Formula & Symmetry & Case & Theory & Remark & Result \\
\hline
Ir interstitial in a-LaAlO3 & - & charge 0, mean over cells & PBEsol on r²SCAN geometries & not checked against measurements; a learned potential made the glass & migration barrier over 10 Å from the lowest-energy site 1.74 eV \\
CH3NCH2 adsorbed on the Al/Ru termination of RuAl(110) & - & - & RPBE//rev-vdW-DF2 & the same calculation in rev-vdW-DF2 missed its lab check & E_ads (negative if bound) -0.85 eV; formation energy w.r.t. CH4(g) + NH3(g) + H2(g) 2.47 eV \\
HZO & Cmmm, orthorhombic & point defect La_Zr & r2SCAN & - & Bader charge on La for defect charge state q = +1 2.17 e \\
CuAl2 & I4/mcm & Mn-C pair (Mn on Cu's site and interstitial C), θ phase structure, 96-site supercell & RPBE on rescaled r²SCAN geometries & not checked against measurements; the functionals find different magnetic states; only an order of magnitude, with no vibrational entropy & base-10 logarithm of the mass-action constant for pair formation at 100 °C (dilute solution, concentrations per host atom) 5.6; base-10 logarithm of the mass-action constant for pair formation at 400 °C (dilute solution, concentrations per host atom) 3.6 \\
single adatom of Cu at a step of type A (square microfacet) on Zn(0001) & - & - & RPBE & the adatom is metastable, as it's lower once it enters or rearranges the surface & adatom energy at the step bottom relative to the terrace -0.969 eV \\
wurtzite GaN & P63mc & Al on Ga's site next to interstitial N, charge 0, C1 symmetry & r2SCAN & - & N-N bond distance at the defect site 1.367 Å; ⟨d(Al–N)⟩ over 4 N neighbors of the defect Al 1.884 Å; net spin magnetic moment 1 μ_B \\
otherwise H-covered Si(110) & - & those unreacted Si-H bonds that were held in place (6 per cell) around the step SiCl4(g) → SiCl3* + Cl* (at two bonded surface atoms (bare Si and bare Si)), 1.3 nm² cell & finite-field PBEsol & not checked against measurements; the product may have lower forms; each bond is taken as a local mode & total IR absorption intensity of these bonds' stretches in the step's product state (E-field along the surface normal) 23 km/mol \\
Fe & Im-3m & in shear on (110) along [001], other stresses relaxed & PBEsol & - & stored elastic energy under 1.4% shear deformation 0.9 meV atom⁻¹; stored elastic energy under 3.5% shear deformation 5.4 meV atom⁻¹; stored elastic energy under 7% shear deformation 21.0 meV atom⁻¹; stored elastic energy under 10.5% shear deformation 44.8 meV atom⁻¹; stored elastic energy under 14% shear deformation 74.6 meV atom⁻¹; stored elastic energy under 17.5% shear deformation 111.0 meV atom⁻¹ \\
aqueous oxidation of the Ge-Si bond of GeH2-Si on an edge of a ten-atom cage cut from silicon and capped with H, as on a (100) face, with Si elsewhere (a cluster model of SiGe) by H2O2 & - & 3 further explicit waters, etchant at 1 mol/L, an alternative to the lowest path found, one-step oxidation & LC-ωPBE-D3(BJ)/SMD//B3LYP-D4 & this method missed its lab check; ωB97M-V's barriers for Ge and SiGe are far above those from measured etch rates & Gibbs free energy barrier at 25 °C (largest rise from the reactants or any preceding minimum) 175.7 kJ mol⁻¹ \\
hexagonal niobium nitride & P-6m2, hexagonal & point defect Au_i & PBEsol on r²SCAN geometries & not checked against measurements; it pushes an atom of N off its site & solution energy of Au relative to bulk Au 13.04 eV \\
4H-silicon carbide & P63mc, hexagonal & P_Si–V_C pair, on the hexagonal site of Si and the quasi-cubic site of C, net spin 0 μB at charge +3 and 1 μB at charge +2, in a metastable form at charge +2 & HSE06 & the pair isn't bound at some charges & triple donor level (3+/2+) above E_v 0.65 eV; triple donor level (3+/2+) below E_c 2.50 eV \\
PH3 adsorbed on AlN(10-10), with one NH2 on each top Al and one H on each top N & - & coverage 1.08 per nm², intact & ωB97M-V//r²SCAN+rVV10 & not checked against measurements & adsorption energy E_ads (negative = exothermic) -0.26 eV \\